DFT results

1. the gas-phase reaction TiCl4(PH3) → TiCl4 + PH3: ωB97M-V//PBE0-D3(BJ) in PySCF (remark: not checked against measurements) bond-breaking enthalpy at 298 K 15.7 kJ mol⁻¹
2. the gas-phase reaction TeH(NiPr2) → TeH + NiPr2: ωB97M(2)//PBE0-D3(BJ) (remark: not checked against measurements; spin-orbit coupling is treated only roughly) bond-breaking enthalpy at 298 K 167.6 kJ mol⁻¹
3. the gas-phase reaction Zn(SiH3)Cl → ZnCl + SiH3: ωB97M-V//PBE0-D3(BJ) in PySCF bond-breaking enthalpy at 298 K 298.7 kJ mol⁻¹
4. gas-phase reaction GeH3(OMe) → GeH2(OMe) + H: CCSD(T)//PBE0-D3(BJ) bond-breaking enthalpy at 298 K 352.0 kJ mol⁻¹
5. gas-phase reaction Si(NSi2H6)(OMe)3 → Si(OMe)3 + NSi2H6, NSi2H6: disilylamido: CCSD(T)//PBE0-D3(BJ) (remark: not checked against measurements) bond-breaking enthalpy at 298 K 521.9 kJ mol⁻¹
6. gas-phase reaction VCl3(NHtBu) → VCl3 + NHtBu: r2SCAN-D4//PBE0-D3(BJ) (remark: not checked against measurements) bond-breaking enthalpy at 298 K 301.5 kJ mol⁻¹
7. gas-phase reaction Sn(nBu)Cl3 → SnCl3 + nBu: ωB97M-V//PBE0-D3(BJ) bond-breaking enthalpy at 298 K 279.0 kJ mol⁻¹, Gibbs free energy of reaction at 298 K and 1 bar 222 kJ mol⁻¹, Gibbs free energy of reaction at 500 K and 1 bar 180 kJ mol⁻¹, Gibbs free energy of reaction at 700 K and 1 bar 139 kJ mol⁻¹
8. gas-phase reaction SeCl(OiPr) → SeCl + OiPr: CCSD(T)//PBE0-D3(BJ) (remark: not checked against measurements) bond-breaking enthalpy at 298 K 241.6 kJ mol⁻¹
9. gas-phase reaction Hf(OMe)4(OMe2) → Hf(OMe)4 + Me2O: CCSD(T)//PBE0-D3(BJ) (remark: not checked against measurements) bond-breaking enthalpy at 298 K 49.7 kJ mol⁻¹
10. gas-phase reaction Ti(vinyl)(NMe2)3 → Ti(NMe2)3 + vinyl: PBE0-D3(BJ) (remark: not checked against measurements) bond-breaking enthalpy at 298 K 299.7 kJ mol⁻¹, entropy of reaction at 298 K and 1 bar 172 J/(mol K)
11. gas-phase reaction TeMe(tBu) → TeMe + tBu: ωB97M(2)//PBE0-D3(BJ) (remark: spin-orbit coupling is treated only roughly) bond-breaking enthalpy at 298 K 207.2 kJ mol⁻¹
12. gas-phase reaction IrF6 → IrF5 + F: ωB97M-V//PBE0-D3(BJ) (remark: not checked against measurements) bond-breaking enthalpy at 298 K 284.7 kJ mol⁻¹, Gibbs free energy of reaction at 298 K and 1 bar 233 kJ mol⁻¹, Gibbs free energy of reaction at 500 K and 1 bar 198 kJ mol⁻¹, Gibbs free energy of reaction at 700 K and 1 bar 164 kJ mol⁻¹
13. the gas-phase reaction W(NtBu)2Cl2 → W(NtBu)2Cl + Cl: ωB97M(2)//PBE0-D3(BJ) bond-breaking enthalpy at 298 K 446.1 kJ mol⁻¹
14. gas-phase reaction TaCl(OH)4 → Ta(OH)4 + Cl: ωB97M-V//PBE0-D3(BJ) bond-breaking enthalpy at 298 K 432.6 kJ mol⁻¹, Gibbs free energy of reaction at 298 K and 1 bar 387 kJ mol⁻¹, Gibbs free energy of reaction at 500 K and 1 bar 356 kJ mol⁻¹, Gibbs free energy of reaction at 700 K and 1 bar 324 kJ mol⁻¹
15. gas-phase reaction InMe2 → InMe + Me: CCSD(T)//PBE0-D3(BJ) (remark: not checked against measurements) bond-breaking enthalpy at 298 K 98.0 kJ mol⁻¹
16. the gas-phase reaction Hf(NH2)2(NMe2)2 → Hf(NH2)2(NMe2) + NMe2: ωB97M(2)//PBE0-D3(BJ) (remark: not checked against measurements) bond-breaking enthalpy at 298 K 394.1 kJ mol⁻¹
17. gas-phase reaction InCpCl2 → InCl2 + Cp: CCSD(T)//PBE0-D3(BJ) (remark: not checked against measurements) bond-breaking enthalpy at 298 K 221.0 kJ mol⁻¹
18. gas-phase reaction TiCp2(NEt2)2 → TiCp2(NEt2) + NEt2: r2SCAN-D4//PBE0-D3(BJ) (remark: not checked against measurements) bond-breaking enthalpy at 298 K 163.1 kJ mol⁻¹
19. gas-phase reaction Si(allyl)(NMe2)3 → Si(NMe2)3 + allyl: CCSD(T)//PBE0-D3(BJ) (remark: not checked against measurements; the program warned about an electronic state) bond-breaking enthalpy at 298 K 322.9 kJ mol⁻¹
20. the gas-phase reaction SbMe2(SH) → SbMe2 + SH: r2SCAN-D4//PBE0-D3(BJ) (remark: not checked against measurements) bond-breaking enthalpy at 298 K 265.3 kJ mol⁻¹
21. gas-phase reaction SiF4(NHMe2) → SiF4 + HNMe2: ωB97M-V//PBE0-D3(BJ) (remark: not checked against measurements) bond-breaking enthalpy at 298 K 56.0 kJ mol⁻¹, Gibbs free energy of reaction at 298 K and 1 bar 8 kJ mol⁻¹, Gibbs free energy of reaction at 500 K and 1 bar -25 kJ mol⁻¹, Gibbs free energy of reaction at 700 K and 1 bar -58 kJ mol⁻¹
22. the gas-phase reaction Ti(CF3)(NMe2)3 → Ti(NMe2)3 + CF3: r2SCAN-D4//PBE0-D3(BJ) bond-breaking enthalpy at 298 K 299.8 kJ mol⁻¹
23. gas-phase reaction Al(dmae)3 → Al(dmae)2 + dmae, dmae: 2-dimethylaminoethoxo: ωB97M(2)//PBE0-D3(BJ) (remark: not checked against measurements) bond-breaking enthalpy at 298 K 517.3 kJ mol⁻¹
24. gas-phase reaction Hf(MeCp)Me3 → Hf(MeCp)Me2 + Me: ωB97M-V//PBE0-D3(BJ) (remark: not checked against measurements) bond-breaking enthalpy at 298 K 332.5 kJ mol⁻¹, Gibbs free energy of reaction at 298 K and 1 bar 283 kJ mol⁻¹, Gibbs free energy of reaction at 500 K and 1 bar 250 kJ mol⁻¹, Gibbs free energy of reaction at 700 K and 1 bar 218 kJ mol⁻¹